Relaxed structures from a DFT study of a free-standing (101) film of 12 cation layers cut from non-polar orthorhombic (Pbcn) Hf0.5Zr0.5O2; indexed on a 4.9 × 5.7 × 5.2 Å cell, Hf and Zr in alternate planes, bare

They can include metastable forms, forms that only their symmetry keeps from distorting, and reference structures, such as a clean host or a free molecule. Many lattices were held, and may come from another functional. Learned potentials proposed many of the starting structures, and made any amorphous part.

A film (12 Hf, 48 O and 12 Zr atoms), relaxed in r2SCAN+rVV10:
72
Lattice="5.6945 0 0 0 7.185 0 0 0 33.7" pbc="T T F"
O 5.671 0.329 7.04
O 3.156 0.376 6.999
O 3.179 3.982 7.009
O 5.68 4.041 7.044
Zr 4.263 2.166 7.436
Hf 4.316 5.782 7.457
Hf 1.515 0.369 8.377
Zr 1.521 3.993 8.366
O 2.629 2.163 8.671
O 2.654 5.788 8.678
O 0.009 2.164 8.87
O 0.012 5.792 8.922
O 1.314 0.381 10.493
O 1.3 3.984 10.502
O 4.393 0.371 10.711
O 4.362 3.989 10.683
Zr 5.412 2.188 10.953
Hf 5.412 5.763 10.967
Zr 2.709 0.38 12.016
Hf 2.694 3.98 12.019
O 3.73 2.195 12.264
O 3.75 5.757 12.292
O 1.129 5.757 12.444
O 1.119 2.201 12.452
O 2.383 0.403 14.099
O 2.395 3.959 14.092
O 5.442 0.401 14.253
O 5.471 3.966 14.28
Hf 0.802 2.175 14.512
Zr 0.79 5.783 14.516
Hf 3.78 0.395 15.61
Zr 3.794 3.973 15.607
O 4.806 5.791 15.841
O 4.835 2.168 15.866
O 2.197 2.165 16.021
O 2.187 5.793 16.028
O 3.466 0.37 17.671
O 3.455 3.996 17.679
O 0.818 3.994 17.833
O 0.846 0.372 17.858
Zr 1.86 2.19 18.092
Hf 1.872 5.768 18.09
Zr 4.864 0.38 19.183
Hf 4.851 3.987 19.187
O 0.183 2.197 19.42
O 0.211 5.761 19.446
O 3.26 2.202 19.608
O 3.27 5.758 19.6
O 4.536 3.962 21.247
O 4.526 0.404 21.255
O 1.905 0.403 21.408
O 1.924 3.966 21.435
Hf 2.96 2.18 21.681
Zr 2.945 5.78 21.683
Hf 0.242 0.398 22.732
Zr 0.242 3.972 22.747
O 1.293 2.172 23.017
O 1.26 5.789 22.988
O 4.355 2.178 23.197
O 4.339 5.78 23.207
O 5.64 0.37 24.777
O 5.646 3.996 24.83
O 2.997 0.373 25.023
O 3.025 3.998 25.03
Zr 4.131 2.168 25.334
Hf 4.137 5.793 25.323
Hf 1.334 0.379 26.244
Zr 1.39 3.995 26.265
O 5.663 2.12 26.658
O 2.47 2.18 26.691
O 2.495 5.785 26.701
O 5.673 5.833 26.66
